spinel CaMn2O4 (I41/amd, tetragonal), start: r²SCAN by DFT (r²SCAN) -> E_g (r2SCAN starting point of G0W0) 1.61 eV
YZrSn (Pnma, orthorhombic) by r2SCAN -> total magnetic moment per atom 0.54 μB per atom
CaPrCoO4 (I4mm, tetragonal) by r²SCAN+U (remark: 4f moments left out) -> total magnetic moment per atom 0.00 μB per atom
TlNbO4 (I41md) by r²SCAN+rVV10 -> atomic volume 12.9 Å³/atom
RbAgHgTe2 (P3m1, trigonal) by HSEsol -> total magnetic moment per atom 0.00 μB per atom
Ag3Ti2F14 (P1) by r²SCAN+U -> atomic volume 19.2 Å³/atom
K2NaNiF6 (I4/mmm, tetragonal) by r²SCAN+U (remark: the magnetic order is undecided) -> total magnetic moment per atom 0.10 μB per atom
Na3NCl6 (P-1), start: HSE06 by derived from G0W0@HSE06 -> ΔE_g (G₀W₀ − HSE06) 2.26 eV